Computed values

* In₂Al₅GaTe₃SeS₄ in Cm, #8: HSE06+D3 alloy formation enthalpy from the Cm parent compounds In₂Al₅GaTe₄S₄ and In₂Al₅GaSe₄S₄ 3.920 meV/atom